[r²SCAN+D3(BJ)] Sr2ScRuO6 in R-3, #148, neutral Ru-on-Sr antisite (Ru_Sr), 30-atom cell, from the pure elements (remark: not the ground state; doubtful: it includes the strain energy of another functional's geometry): formation energy = 7.87 eV
[PBEsol] Pd12CuSb3 in P4/mmm: density of states within about 0.4 eV of the Fermi level = 0.544 states/eV per atom
[WC] Ti2NbCN2 in I4mm, #107, (110) facet, 10.7 Å film: work function = 3.10 eV
[PET-OMat-S (machine-learned potential)] Au6CuIn2 in P42/mnm, #136: formation energy = -0.11 eV/atom
[HSE03] Ca2Ni2Zn in Immm, (100) surface, 4.1 Å film (remark: doubtful): work function = 3.09 eV
[HSE06] Ba3MgTaNbO9 in P3m1, #156: calculated widest gap near the Fermi level = 4.515 eV, calculated gap between filled and empty levels = 4.515 eV
[r2SCAN] HfMn2 in P63/mmc, #194, (10-10) facet, 8.4 Å film (remark: doubtful): net magnetic moment = 1.12 μB/atom
[HSE06] RbNa2Bi in Pmmn, #59, (010) facet, 10.8 Å film: ionization energy = 2.96 eV